| crystal | space group | method | remark | E_mix (ref. CoB and NiB, both Pnma) [meV/atom] |
|---|---|---|---|---|
| CoNi3B4 | Pm, monoclinic | rev-vdW-DF2 | doubtful: it includes the strain energy of another functional's geometry | 4.799 |